{"compound": "SnTeZr", "space_group": "P4/nmm", "system": "element: Te", "method": "PBEsol, harmonic", "root-mean-square displacement of Te along one axis at 298 K by PBEsol [Å]": 0.075}
{"compound": "titanium monotelluride (TiTe)", "space_group": "P-6m2", "system": "element: Te", "method": "PBEsol, harmonic", "root-mean-square displacement of Te along one axis at 298 K by PBEsol [Å]": 0.067}